Computed values

Task: estimate the r²SCAN result for an O atom (bonded to 2 Ga and 2 Zn; to 1 In, 2 Ga and 1 Zn without the defect; 3.67 Å from the defect) at interstitial H (charge +1; as a hydroxyl; nearest metals In at 2.6 Å, Zn at 2.6 Å, In at 2.6 Å, Ga at 2.7 Å and Zn at 2.9 Å) in a-InGaZnO4 cooled at a rate of 3 × 10¹² K/s (remark: not checked against measurements; a learned potential made the glass; includes a lasting rearrangement of the glass; without the cell's charged background, about 0.2 eV higher per unit of positive charge; with the core hole its sign may differ).
Answer: initial-state O 1s binding-energy shift (relative to its element's mean in the defect-free film) 0.14 eV and initial-state O 1s binding-energy shift (relative to the same atom without the defect) 0.13 eV